First-principles data

| compound | symmetry | theory | result |
|---|---|---|---|
| trigonal Sc$_{3}$C$_{2}$ | P$\bar{3}$m1, no. 164 | HSEsol+SOC | density of states within about 0.2 eV of the Fermi level 0.222 states/eV per atom |
| tetragonal CsTl$_{2}$NbTe$_{4}$ | I$\bar{4}$2m, no. 121 | AK13 | hole mass (harmonic mean over directions) 0.697 m_e |
| rhombohedral MnNi$_{7}$ | R$\bar{3}$m, no. 166 | PET-OMat-S (machine-learned potential) | bulk modulus 193 GPa |
| ZrMoSi | P-62m | PBEsol | theoretical band gap 0.00 eV |